First-principles data

1. V_Si near the SiO2/4H-SiC(11-20) interface, 6.8 Å past interface 1 into 4H-SiC, position bonded to 4 carbon atoms: DFT-HSE06 (remark: one site in one model; shallow levels aren't counted; the defect moves or rebonds away from this site) equilibrium charge state for EF = E_VBM of 4H-SiC 2 e, most stable charge state when EF lies at the CBM of 4H-SiC -3 e
2. one H2 molecule on free-standing monolayer h-BN with a 13-atom hole (the three rings about one B) whose 9 rim atoms each carry one H: HSE06-D3(BJ) on r2SCAN+rVV10 geometries (remark: r2SCAN+rVV10 missed its lab check on the few such cases measured) E_ads (physisorption, negative = bound) -0.096 eV
3. hydroxylated α-cristobalite SiO2(101) (single silanols, 4.9 OH/nm²), band of the bend of OH bonded to Si (mixed with the Si-O stretch of OH bonded to Si; motion of the slab's own bonds; 4 modes per cell) at the reacting site before the step O-H* + MoOCl4 → O-MoOCl3* + HCl, computational cell 1.6 nm² in area: rev-vdW-DF2 (remark: such values missed their lab check in r2SCAN+rVV10) harmonic vibrational frequency (intensity-weighted average) 977 cm-1
4. a-Si3N4 (4.3 F nm⁻², 4.3 NH nm⁻²), etch step (*N)2(*NH)SiF + H2O(g) → (*N)(*NH)SiF(OH) + *NH (H2O breaking the Si-N back bond (to *N)), Si site, starting coordination 1 F (1.59 Å) + 3 N (1.69, 1.80, 1.84 Å), rupture of the 1.84 Å bond, lateral cell area 1.16 nm²: r2SCAN+rVV10 (remark: one patch of a glass that a learned potential made; one site of one small amorphous model; the surface is metastable, as it has a lower form; so low a frequency is only rough) lower bound for the imaginary wavenumber at the transition state 60 cm-1
5. 5-fold site on the GaF3(01-12) surface, reaction Ga* + F* + Hdmae(g) → Ga(dmae)* + HF(g) (dmae = 2-dimethylaminoethoxide) at a top Ga atom (originally bonded to 5 F), periodic surface cell, 2.01 nm² in area: RPBE//r2SCAN+rVV10 (remark: not checked against measurements) reaction energy of the ligand uptake step 0.04 eV
6. the reaction CHNH2* → NH2* + CH* on Al-terminated NiAl(100): rev-vdW-DF2 (remark: this method missed its lab check) activation barrier relative to the adsorbed reactant 0.90 eV
7. gallium zinc oxide (amorphous, 5 Ga per 1 Zn), O atom (bonded to 3 Ga; to 4 Ga without the defect; 2.77 Å from the defect) at an O vacancy (charge +2; the missing O was bonded to 3 Ga; nearest metals Ga at 2.6 Å, Ga at 2.7 Å, Ga at 2.8 Å, Ga at 3.0 Å and Ga at 3.4 Å): HSE06 on r2SCAN geometries (remark: such values missed their lab check; a learned potential made the glass) ¹⁷O NMR quadrupolar coupling parameter C_Q 4.46 MHz
8. hydroxylated monoclinic HfO2(001), with 7.6 bridging OH per nm², C atom (bonded to 2 H, O and C) of intact adsorbed EtOH, coverage 0.95 per nm²: PBEsol ΔSCF on r2SCAN+rVV10 geometries (remark: its lab check passed, but had no case like this) binding energy Eb of the carbon 1s level with respect to the vacuum level of the surface without adsorbates (calibrated to one measured line) 292.04 eV